Computed values

Q: What does HSE06 give for nitrogen in an interstitial position in 4H-SiC (in its lowest form at each charge) (remark: not checked against measurements)?
A: The lowest principal value of the elastic dipole (positive if it expands the crystal) (charge +1, Fermi level at the valence band top) is 7.7 eV, the middle principal value of the elastic dipole (positive if it expands the crystal) (charge +1, Fermi level at the valence band top) is 9.7 eV and the highest principal value of the elastic dipole (positive if it expands the crystal) (charge +1, Fermi level at the valence band top) is 27.6 eV.

Task: estimate the DD-r2SCAN result for F on O's site next to a vacancy of Al in theta-Al2O3 (C2/m) (in its lowest form at each charge) (remark: the supercell may bias an open shell's anisotropy; not checked against measurements).
Answer: lowest principal value of the elastic dipole (positive if it expands the crystal) (charge -1, Fermi level at the valence band top) -15.3 eV, middle principal value of the elastic dipole (positive if it expands the crystal) (charge -1, Fermi level at the valence band top) -4.0 eV and highest principal value of the elastic dipole (positive if it expands the crystal) (charge -1, Fermi level at the valence band top) 5.8 eV

Task: estimate the r2SCAN result for P on Si's site in β-Si3N4 (P63/m) (in its lowest form at each charge) (remark: not checked against measurements).
Answer: lowest principal value of the elastic dipole (positive if it expands the crystal) (charge -1, Fermi level at the valence band top) -5.0 eV, middle principal value of the elastic dipole (positive if it expands the crystal) (charge -1, Fermi level at the valence band top) 3.7 eV and highest principal value of the elastic dipole (positive if it expands the crystal) (charge -1, Fermi level at the valence band top) 10.9 eV

Task: estimate the HSEsol result for a fluorine-on-oxygen substitution in baddeleyite-type HfO2 (in its lowest form at each charge) (remark: not checked against measurements).
Answer: lowest principal value of the elastic dipole (positive if it expands the crystal) (charge -1, Fermi level at the valence band top) 0.5 eV, middle principal value of the elastic dipole (positive if it expands the crystal) (charge -1, Fermi level at the valence band top) 3.2 eV and highest principal value of the elastic dipole (positive if it expands the crystal) (charge -1, Fermi level at the valence band top) 12.3 eV

Q: What does HSEsol give for a vacancy on the zinc sublattice paired with a vacancy on the oxygen sublattice in monoclinic InGaZnO4 (P2/m, no. 10) (with its cations ordered, in its lowest form at each charge) (remark: not checked against measurements)?
A: The lowest principal value of the elastic dipole (positive if it expands the crystal) (charge 0) is -3.6 eV, the middle principal value of the elastic dipole (positive if it expands the crystal) (charge 0) is 0.7 eV and the highest principal value of the elastic dipole (positive if it expands the crystal) (charge 0) is 6.0 eV.

Task: estimate the HSE06 result for B on Si's site next to interstitial Fe in diamond cubic Si (Fd-3m) (in its lowest form at each charge).
Answer: lowest principal value of the elastic dipole (positive if it expands the crystal) (charge 0) -8.6 eV, middle principal value of the elastic dipole (positive if it expands the crystal) (charge 0) -6.8 eV and highest principal value of the elastic dipole (positive if it expands the crystal) (charge 0) -6.8 eV

Task: estimate the r2SCAN result for O on N's site next to a vacancy of N in wurtzite GaN (P63mc) (in its lowest form at each charge) (remark: not checked against measurements).
Answer: lowest principal value of the elastic dipole (positive if it expands the crystal) (charge 0) -8.7 eV, middle principal value of the elastic dipole (positive if it expands the crystal) (charge 0) -6.3 eV and highest principal value of the elastic dipole (positive if it expands the crystal) (charge 0) 9.5 eV

Task: estimate the HSE06 result for silicon in an interstitial position in w-AlN (in the lowest form on its migration path) (remark: depends on the cell's size; a rival form or path lies close; not checked against measurements).
Answer: lowest principal value of the elastic dipole (positive if it expands the crystal) (charge +4, Fermi level at the valence band top) -3.9 eV, middle principal value of the elastic dipole (positive if it expands the crystal) (charge +4, Fermi level at the valence band top) -1.7 eV and highest principal value of the elastic dipole (positive if it expands the crystal) (charge +4, Fermi level at the valence band top) 28.8 eV

Q: What does HSE06 give for a vacancy of O in cubic Y2O3 (Ia-3) (in its lowest form at each charge) (remark: not checked against measurements)?
A: The lowest principal value of the elastic dipole (positive if it expands the crystal) (charge +2, Fermi level at the valence band top) is 1.0 eV, the middle principal value of the elastic dipole (positive if it expands the crystal) (charge +2, Fermi level at the valence band top) is 3.2 eV and the highest principal value of the elastic dipole (positive if it expands the crystal) (charge +2, Fermi level at the valence band top) is 5.1 eV.

Task: estimate the r2SCAN result for a titanium-on-zirconium substitution in monoclinic ZrO2 (P21/c, no. 14) (in its lowest form at each charge) (remark: not checked against measurements).
Answer: lowest principal value of the elastic dipole (positive if it expands the crystal) (charge 0) -9.9 eV, middle principal value of the elastic dipole (positive if it expands the crystal) (charge 0) -6.6 eV and highest principal value of the elastic dipole (positive if it expands the crystal) (charge 0) -4.7 eV

Q: What does PBEsol give for a chromium-on-cobalt substitution in CaF2-type CoSi2 (remark: not checked against measurements)?
A: The lowest principal value of the elastic dipole (positive if it expands the crystal) is 1.2 eV, the middle principal value of the elastic dipole (positive if it expands the crystal) is 8.5 eV and the highest principal value of the elastic dipole (positive if it expands the crystal) is 8.5 eV.

Task: estimate the PBEsol result for sodium in an interstitial position in monoclinic Ga2O3 (in the lowest form on its migration path) (remark: not checked against measurements).
Answer: lowest principal value of the elastic dipole (positive if it expands the crystal) (charge +1, Fermi level at the valence band top) 3.4 eV, middle principal value of the elastic dipole (positive if it expands the crystal) (charge +1, Fermi level at the valence band top) 12.5 eV and highest principal value of the elastic dipole (positive if it expands the crystal) (charge +1, Fermi level at the valence band top) 17.4 eV

Task: estimate the DD-r2SCAN result for an iron-on-silicon substitution in alpha-quartz SiO2 (in its lowest form at each charge) (remark: the supercell may bias an open shell's anisotropy; not checked against measurements).
Answer: lowest principal value of the elastic dipole (positive if it expands the crystal) (charge 0) -0.7 eV, middle principal value of the elastic dipole (positive if it expands the crystal) (charge 0) 1.5 eV and highest principal value of the elastic dipole (positive if it expands the crystal) (charge 0) 4.0 eV

Task: estimate the RPBE result for a copper-on-aluminum substitution in L12 Al3Sc (remark: not checked against measurements).
Answer: lowest principal value of the elastic dipole (positive if it expands the crystal) -2.5 eV, middle principal value of the elastic dipole (positive if it expands the crystal) -1.4 eV and highest principal value of the elastic dipole (positive if it expands the crystal) -1.4 eV

Task: estimate the r2SCAN result for a vacancy on the boron sublattice paired with an indium-on-boron substitution in c-BN (in the lowest form on its migration path) (remark: a rival form or path lies close; not checked against measurements).
Answer: lowest principal value of the elastic dipole (positive if it expands the crystal) (charge -3, Fermi level at the valence band top) 27.8 eV, middle principal value of the elastic dipole (positive if it expands the crystal) (charge -3, Fermi level at the valence band top) 52.8 eV and highest principal value of the elastic dipole (positive if it expands the crystal) (charge -3, Fermi level at the valence band top) 59.5 eV

Task: estimate the DD-r2SCAN result for F on O's site next to a vacancy of Zr in HfZrO4 (Pc) (an ordered alloy, in its lowest form at each charge) (remark: not checked against measurements).
Answer: lowest principal value of the elastic dipole (positive if it expands the crystal) (charge -1, Fermi level at the valence band top) -2.9 eV, middle principal value of the elastic dipole (positive if it expands the crystal) (charge -1, Fermi level at the valence band top) 7.5 eV and highest principal value of the elastic dipole (positive if it expands the crystal) (charge -1, Fermi level at the valence band top) 15.6 eV

Task: estimate the r2SCAN result for a nitrogen-on-oxygen substitution in zircon-type HfSiO4 (in its lowest form at each charge) (remark: the supercell may bias an open shell's anisotropy; not checked against measurements).
Answer: lowest principal value of the elastic dipole (positive if it expands the crystal) (charge 0) 1.4 eV, middle principal value of the elastic dipole (positive if it expands the crystal) (charge 0) 3.4 eV and highest principal value of the elastic dipole (positive if it expands the crystal) (charge 0) 6.7 eV

Task: estimate the r2SCAN result for S on Si's site in alpha-MoSi2 (I4/mmm) (remark: not checked against measurements).
Answer: lowest principal value of the elastic dipole (positive if it expands the crystal) -2.8 eV, middle principal value of the elastic dipole (positive if it expands the crystal) 2.9 eV and highest principal value of the elastic dipole (positive if it expands the crystal) 2.9 eV

Task: estimate the DD-r2SCAN result for a vacancy on the oxygen sublattice in argutite (GeO2) (in its lowest form at each charge) (remark: not checked against measurements).
Answer: lowest principal value of the elastic dipole (positive if it expands the crystal) (charge 0) -6.6 eV, middle principal value of the elastic dipole (positive if it expands the crystal) (charge 0) 4.0 eV and highest principal value of the elastic dipole (positive if it expands the crystal) (charge 0) 4.4 eV

Q: What does HSE06 give for a vacancy on the zinc sublattice in wurtzite ZnO (in its lowest form at each charge) (remark: not checked against measurements)?
A: The lowest principal value of the elastic dipole (positive if it expands the crystal) (charge 0) is 3.7 eV, the middle principal value of the elastic dipole (positive if it expands the crystal) (charge 0) is 4.5 eV and the highest principal value of the elastic dipole (positive if it expands the crystal) (charge 0) is 4.6 eV.

Task: estimate the r2SCAN result for an oxygen-on-arsenic substitution paired with a copper-on-gallium substitution in zinc-blende GaAs (F-43m, no. 216) (in its lowest form at each charge).
Answer: lowest principal value of the elastic dipole (positive if it expands the crystal) (charge -1, Fermi level at the valence band top) -11.7 eV, middle principal value of the elastic dipole (positive if it expands the crystal) (charge -1, Fermi level at the valence band top) -11.7 eV and highest principal value of the elastic dipole (positive if it expands the crystal) (charge -1, Fermi level at the valence band top) -4.8 eV

Q: What does HSE06 give for interstitial Si in bixbyite In2O3 (Ia-3) (in the lowest form on its migration path) (remark: not checked against measurements)?
A: The lowest principal value of the elastic dipole (positive if it expands the crystal) (charge +4, Fermi level at the valence band top) is 24.7 eV, the middle principal value of the elastic dipole (positive if it expands the crystal) (charge +4, Fermi level at the valence band top) is 27.2 eV and the highest principal value of the elastic dipole (positive if it expands the crystal) (charge +4, Fermi level at the valence band top) is 31.9 eV.

Q: What does PBEsol give for a molybdenum-on-aluminum substitution in khatyrkite (CuAl2) (remark: not checked against measurements)?
A: The lowest principal value of the elastic dipole (positive if it expands the crystal) is -4.3 eV, the middle principal value of the elastic dipole (positive if it expands the crystal) is -1.9 eV and the highest principal value of the elastic dipole (positive if it expands the crystal) is -0.7 eV.

Q: What does PBEsol give for interstitial B in θ-TaN (P-6m2) (in the lowest form on its migration path) (remark: a rival form or path lies close; not checked against measurements)?
A: The lowest principal value of the elastic dipole (positive if it expands the crystal) is 15.2 eV, the middle principal value of the elastic dipole (positive if it expands the crystal) is 16.6 eV and the highest principal value of the elastic dipole (positive if it expands the crystal) is 35.9 eV.